crystal & space group & system & functional & remark & result \\
\hline
tetragonal Mg$_4$LaIr$_2$(100) surface & P4$_2$/mnm, no. 136 & 4.2 Å slab & HSE06 & - & computed band gap 0.0 eV \\
tetragonal Pd$_2$Al(001) surface & I4/mmm, no. 139 & 14.8 Å slab & HSE06 & doubtful: it includes the strain energy of another functional's geometry & surface energy 1.4 J/m2 \\